{"compound": "wurtzite AlSb", "space_group": "P63mc", "experiment": "AlSb (F-43m): band gap = 1.58 eV (indirect)", "method": "r2SCAN", "computed band gap [eV]": 1.40}
{"compound": "SiC", "space_group": "F-43m, No. 216", "system": "constrained to the GeC lattice", "experiment": "unstrained SiC (cubic, F-43m): band gap = 2.39 eV (300 K)", "method": "PBE", "computed band gap [eV]": 1.49}
{"compound": "Ga7AlP8", "space_group": "P3m1, No. 156", "system": "(0001) plane strained biaxially by -1%", "method": "r2SCAN", "computed band gap [eV]": 1.70}
{"compound": "CuAu-I AlGaAs2", "method": "LDA", "computed band gap [eV]": 0.65}
{"compound": "YSi2", "space_group": "P6/mmm", "system": "+3% biaxial strain in the (0001) plane, other dimensions held", "experiment": "unstrained YSi2 (phase not stated): band gap = 0 eV (metallic, no gap)", "method": "LDA", "computed band gap [eV]": 0.00}
{"compound": "LiI", "space_group": "Fm-3m, No. 225", "system": "at p = 4 GPa", "experiment": "LiI (rock salt, Fm-3m) at ambient pressure: band gap = 6.1 eV (mostly low-temperature values)", "method": "HSE06@PBE", "computed band gap [eV]": 5.31}
{"compound": "rocksalt PbTe", "space_group": "Fm-3m, No. 225", "system": "(001) plane strained biaxially by -2%", "experiment": "unstrained PbTe (rock-salt, Fm-3m): band gap = 0.3 eV", "method": "LDA", "computed band gap [eV]": 0.44}
{"compound": "NbW2MoS8", "space_group": "P3m1, No. 156", "method": "PBEsol", "computed band gap [eV]": 0.00}
{"compound": "In2AlN3", "space_group": "P3m1, No. 156", "method": "SCAN", "computed band gap [eV]": 0.63}
{"compound": "ZrTiWSi6", "space_group": "P2, No. 3", "system": "+1.5% biaxial strain in (001), no Poisson relaxation", "method": "rev-vdW-DF2", "computed band gap [eV]": 0.00}
{"compound": "PtP2SnSe6", "space_group": "C2, No. 5", "system": "under uniaxial strain of -0.5% in the [001] direction", "method": "HSE06@PBE", "computed band gap [eV]": 1.07}
{"compound": "w-BN", "space_group": "P63mc", "experiment": "BN (phase not stated): band gap = 6.4 eV (300 K, indirect)", "method": "PBE", "computed band gap [eV]": 5.22}
{"compound": "Na2PtSi2", "space_group": "P-3m1, No. 164", "method": "PBE", "computed band gap [eV]": 0.00}
{"compound": "Cu2InAlO4", "space_group": "P-3m1, No. 164", "method": "GW (G0W0@PBEsol)", "computed band gap [eV]": 1.87}
{"compound": "B2NAs", "space_group": "R3m, No. 160", "method": "GFN1-xTB (tight binding)", "remark": "doubtful: so small a gap may close between the k-points", "computed band gap [eV]": 0.08}
{"compound": "ZnSiN2", "space_group": "P3m1, No. 156", "method": "HSE06@PBE", "computed band gap [eV]": 2.07}
{"compound": "CdHgZn2S4", "space_group": "P3m1, No. 156", "system": "(0001) plane strained biaxially by +2%", "method": "PBE+D3", "computed band gap [eV]": 0.74}
{"compound": "SnGe2Te3", "space_group": "P-3m1, No. 164", "method": "HSE06", "computed band gap [eV]": 0.22}
{"compound": "Zr3Si3N8", "space_group": "R3", "method": "HSE06@PBE", "computed band gap [eV]": 3.86}
{"compound": "Zn3MoN4", "space_group": "Pm, No. 6", "method": "WC", "computed band gap [eV]": 0.00}
{"compound": "WMoS4", "system": "two-dimensional structure, in-plane ε_xx = ε_yy = +1.5%", "method": "HSE06", "computed band gap [eV]": 2.16}
{"compound": "Hf2ZrTiO8", "space_group": "C222, No. 21", "method": "PBE", "computed band gap [eV]": 2.95}
{"compound": "Li2TaNbO6", "space_group": "R3, No. 146", "system": "(0001) plane strained biaxially by +1%", "method": "HSE06@PBE", "computed band gap [eV]": 5.99}
{"compound": "Cu2FeSn", "space_group": "Amm2, No. 38", "system": "at p = 6 GPa", "method": "PBE", "computed band gap [eV]": 0.00}
{"compound": "InGaAl2Sb4", "space_group": "Cm, No. 8", "system": "+1% strain along [001], no Poisson relaxation", "method": "TPSS", "computed band gap [eV]": 0.49}
{"compound": "Cd2SbVAs4", "space_group": "Pmm2, No. 25", "method": "PBEsol", "computed band gap [eV]": 0.00}
{"compound": "Al4TeSeS2", "space_group": "Fmm2, No. 42", "method": "SCAN", "computed band gap [eV]": 0.00}
{"compound": "orthorhombic ZnSnN2", "space_group": "Pna21, No. 33", "method": "PBE+D3(BJ)", "computed band gap [eV]": 0.20}
{"compound": "TaTi3Si4", "space_group": "Pmmm", "system": "-1.6% uniaxial strain along [100]", "method": "SCAN", "computed band gap [eV]": 0.00}
{"compound": "GeSi5N8", "space_group": "Pm, No. 6", "system": "+2% strain along [100], no Poisson relaxation", "method": "PBE", "computed band gap [eV]": 3.78}
{"compound": "AlB2N3", "space_group": "R32, No. 155", "method": "r2SCAN", "computed band gap [eV]": 1.77}
{"compound": "Co2RuAl", "space_group": "Fm-3m, No. 225", "method": "PBEsol", "computed band gap [eV]": 0.00}